Calculated properties

According to rigid-ion Morse (force field), MgNi$_{2}$O$_{3}$ (No. 164) (-3% biaxial strain in the (0001) plane, other dimensions held) has a lowest optical phonon at the zone centre (negative if imaginary) of 170.7 cm⁻¹.
According to PET-OMAD-S (machine-learned potential), In$_{5}$AlN$_{6}$ (No. 156) has an elastic constant C44 of 46.21 GPa, a Poisson's ratio (Hill average) of 0.333, a Vickers hardness (empirical estimate) of 8.006 GPa, a longitudinal speed of sound in a polycrystal of 5.718 km/s, a transverse speed of sound in a polycrystal of 2.865 km/s and an elastic Debye temperature of 390.8 K.
According to PBE+D3(BJ), 1T-HfSe2 (P-3m1) (-4.5% biaxial strain in the (0001) plane, other dimensions held) has an energy relative to the unstrained cell of 47.86 meV/atom and a mean in-plane stress, positive in tension of -7.211 GPa.
According to revTPSS, W$_{3}$Ru$_{2}$Si$_{10}$ (No. 12) (remark: doubtful: it includes the strain energy of another functional's geometry) has a formation energy of -0.5 eV/atom.
According to PW91, B11 ZrAg (No. 129) has a density of states within about 0.2 eV of the Fermi level of 0.564 states/eV per atom and a mean Fermi velocity of 4.772 10⁵ m/s.
According to LDA, ZrTiSi$_{2}$ (No. 26) (-1% uniaxial strain along [001]) has a density of states within about 0.2 eV of the Fermi level of 0.306 states/eV per atom.
According to SevenNet-l3i5 (machine-learned potential), Mn$_{3}$Fe$_{3}$Sn$_{2}$ (No. 187) has a formation energy of 0.0 eV/atom.
According to r2SCAN0, Na$_{2}$ZnSnO$_{4}$ (No. 1) (remark: doubtful: it includes the strain energy of another functional's geometry) has an energy relative to the C2/m order of 16.80 meV/atom.
At the PBE level, La$_{3}$Ni$_{2}$Ge$_{3}$ (No. 63) shows a calculated gap between filled and empty bands at the mesh's k-points, which can be wider than the band gap (0 if under 0.1 eV) of 0.00 eV.
At the PBE+U level, SrFe$_{2}$B$_{2}$O$_{7}$ (No. 155) shows a lattice constant a of 5.074 Å and a lattice constant c of 25.27 Å.
According to RPBE, a two-dimensional crystal of ScInS$_{3}$ (on the lattice of ScInSe3) (remark: doubtful) has an electron affinity of 4.6 eV.
At the PBE level, ScTa$_{2}$V (No. 25) shows a volume of 18 Å³/atom.